C32H30O8S2 (P-1) / vdW-DF-cx (remark: doubtful: the result may have an error that comes from the set-up or the analysis) / electron effective mass 4.34 m_e
ZnGa2Po4 (Ama2) / SOGGA / calculated band gap 0.00 eV
Rb3OsO4 (rubidium osmium oxide) (I4/mmm) / PBEsol / formation energy -1.37 eV/atom
intermetallic Ba4In (I4/m) / r2SCAN+SOC / formation energy -0.26 eV/atom